Computed values

- Pca2₁ HfO₂, stress-free: r2SCAN meta-GGA mean static dielectric constant at fixed strain 21.6, static dielectric constant for E ∥ a (long axis), clamped cell 19.2, clamped static relative permittivity along b 23.7, ε_c at fixed strain (static, polar axis) 22.0
- I⁺ fragment ion production via e⁻ + SI₂ → SI + I⁺ + 2e⁻ in the gas phase: ωB97M-V//ωB97X-D3(BJ) (remark: not checked against measurements) thermodynamic threshold (T = 0 K) 11.85 eV
- the aqueous equilibrium [Ru(H2O)6]²⁺ + C2H7NO ⇌ [Ru(C2H7NO)(H2O)4]²⁺ + 2 H2O, ligand, in any protonation state: ethanolamine: r2SCAN-D4/SMD//B3LYP-D4 with 12 explicit outer waters (remark: the same calculation in ωB97M-V/SMD missed its lab check; the method's mean absolute error on like measurements is 1.9 log units; a structure keeps a stray imaginary mode) log10 of the stability constant at 25 °C 10.7
- otherwise Cl-terminated Si(001)-(2×1), reaction CH3* + H* → CH4(g) (recombinative desorption) at the two atoms of one dimer (Si-CH3 and Ge-H), 2.36 nm² cell: transition-state theory on HSE06-D3(BJ)//r2SCAN+rVV10 with a ωB97M-V cluster correction (remark: r2SCAN+rVV10 missed its lab check on barriers; a higher saddle may lie on the way; other bonds change too; the surface rearranged as it relaxed) log10 of the barrier-crossing rate constant (k in s⁻¹) at 400 °C -6.3, log10 of the barrier-crossing rate constant (k in s⁻¹) at 600 °C -1.7, log10 of the barrier-crossing rate constant (k in s⁻¹) at 800 °C 1.1, log10 of the barrier-crossing rate constant (k in s⁻¹) at 1000 °C 3.1
- zinc(II) oxide (ZnO), Sb dopant on a Zn site, charge +1, no free-carrier scattering, 1e20 defects/cm³: r2SCAN + T-matrix and Boltzmann transport (remark: this method missed its lab check on dopants that give free carriers; the defect's scattering is probably a little low) mean defect scattering rate of 1.5 THz phonons 210 ns⁻¹, mean defect scattering rate of 2 THz phonons 110 ns⁻¹, mean defect scattering rate of 3 THz phonons 54 ns⁻¹, mean defect scattering rate of 4 THz phonons 49 ns⁻¹
- amorphous InGaZnO4 with 6.9 OH per nm², Cl atom (bonded to Si; one of 2 alike) of intact adsorbed Si2Cl6, coverage 0.86 per nm²: PBEsol ΔSCF on r2SCAN+rVV10 geometries (remark: its lab check passed, but had no case like this; one small patch, and a learned potential made the glass; the surface is metastable, as it has a lower form; at best metastable, as a reacted form is lower; a bond of the surface opens) binding energy E_b of the chlorine 2p3/2 level with respect to the vacuum level of the surface without adsorbates (calibrated to one measured line) 204.41 eV
- methylated amorphous SiO2 (a model of SiOCH), with 2.8 Si-CH3 and 1.4 OH per nm², reaction O-H* + Ru(EtCp)2 → O-Ru(EtCp)* + EtCpH (Ru(EtCp)2 = bis(ethylcyclopentadienyl)ruthenium) at a full inhibitor layer of (dimethylamino)trimethylsilane (bound by SiMe3(NMe2) + H* → SiC3H9* + C2H7N; 0.7 per nm²), 1.45 nm² cell: optB88-vdW//r2SCAN+rVV10 (remark: not checked against measurements; one patch of a glass that a learned potential made; the slab may have a lower form) saddle-point energy relative to the isolated reactants 1.38 eV, transition-state energy relative to the adsorbed state 2.36 eV, ΔE‡ shift of the TS level by the inhibitor (inhibited − uninhibited, best site on each) 0.57 eV, reaction energy from the separated reactants to the adsorbed products 0.60 eV, ΔE, separated reactants → separated products 2.09 eV
- tetragonal P42/nmc ZrO₂ with La and Mo substituting 6.25% and 3.12% of the cations, respectively, stress-free, one quasi-random Zr29La2MoO64 cell: DFT-LDA (remark: the same calculation in r2SCAN+rVV10 missed its lab check) mean static dielectric constant at fixed strain 37.8, minimum principal value of the static relative permittivity tensor at fixed strain 23.8, intermediate principal static dielectric constant at constant strain 44.3, largest eigenvalue of the static dielectric tensor at fixed strain 45.4